Calculated properties

Q: What does r2SCAN+rVV10 give for the 8-formula-unit perovskite BaTiO$_{3}$ cell containing 2 Al in place of Ti and 1 vacant O site (minimum-energy configuration among those examined, no residual stress, sp. gr. P4mm) (remark: not checked against measurements)?
A: The greatest distance of any O atom from its ideal site is 0.11 Å.

Q: What does DFT-HSE06 give for Ce on B's site in h-BN (space group P63/mmc) (remark: not checked against measurements)?
A: The highest thermodynamically stable charge state is 1 e.